Simulation summary

With LAK, we obtain for CdHgS$_{2}$ [P4/mmm, no. 123] a theoretical band gap of 0.00 eV.